crystal	space group	functional	remark	calculated band gap [eV]	lab value
HfRb2O3	C2/m	HSE	-	4.92	-
CsCl-type TlBr	Pm-3m	HSE	-	2.59	band gap = 2.7 eV
DyI3	P-31m	HSE	4f levels left out	3.59	-
ordered Rb0.5K1.5O	P4/nmm	HSE	-	3.01	-